## Rb34Sr7S24 (P1)
HSE06, on r²SCAN's cells results
HSE06 gap's slope with the logarithm of the volume: -2.40 eV
slope of the HSE06 band gap with pressure: 137 meV per GPa

## CsAu3S2 (P-3m1)
HSE06, on r²SCAN's cells results
HSE06 gap's slope with the logarithm of the volume: 2.67 eV
HSE06 gap's slope with pressure: -234.9 meV per GPa

## Cs3Au2N3 (P-3m1)
HSE06 under pressure (with r²SCAN+rVV10's cells and pressures) results
HSE06 gap's slope with the logarithm of the volume: -0.11 eV
least direct HSE06 gap's slope with the logarithm of the volume: 1.04 eV

## K3Au3Sb2 (R-3m)
HSE06 under pressure (with r²SCAN's cells and pressures) results
HSE06 gap's slope with the logarithm of the volume: 2.06 eV

## TlMgI3 (Pm-3m)
HSE06 under pressure (with r²SCAN's cells and pressures) results
HSE06 gap's slope with the logarithm of the volume: -2.31 eV
least direct HSE06 gap's slope with the logarithm of the volume: -3.37 eV

## YAgZn2Te4 (P3m1)
HSE06 under pressure (with r²SCAN+rVV10's cells and pressures) results
HSE06 gap's slope with the logarithm of the volume: 2.88 eV
least direct HSE06 gap's slope with the logarithm of the volume: -1.13 eV

## RbAgF2 (Cmcm)
HSE06, on r²SCAN's cells results
HSE06 gap's slope with the logarithm of the volume: 2.52 eV
HSE06 gap's slope with pressure: -84.2 meV per GPa

## K2ZnSiTe4 (C2)
HSE06, on r²SCAN's cells results
HSE06 gap's slope with the logarithm of the volume: 2.59 eV
HSE06 gap's slope with pressure: -198.8 meV per GPa

## Rb2AgInCl6 double perovskite
HSE06 under pressure (with r²SCAN+rVV10's cells and pressures) results
HSE06 gap's slope with the logarithm of the volume: 1.24 eV
least direct HSE06 gap's slope with the logarithm of the volume: 1.24 eV

## Pb2Hg4CdF10 (I4/mmm)
HSE06, on r²SCAN's cells results
HSE06 gap's slope with the logarithm of the volume: 4.76 eV
HSE06 gap's slope with pressure: -85.0 meV per GPa

## Ba2CdAs2 (I4/mmm)
HSE06 under pressure (with r²SCAN's cells and pressures) results
HSE06 gap's slope with the logarithm of the volume: 3.83 eV
least direct HSE06 gap's slope with the logarithm of the volume: 0.61 eV

## NaSr4N2I3 (R3m)
HSE06 under pressure (with r²SCAN's cells and pressures) results
HSE06 gap's slope with the logarithm of the volume: -4.50 eV

## K2BaSnSe4 (I-42m)
HSE06, on r²SCAN's cells results
HSE06 gap's slope with the logarithm of the volume: -1.15 eV
HSE06 gap's slope with pressure: 52.4 meV per GPa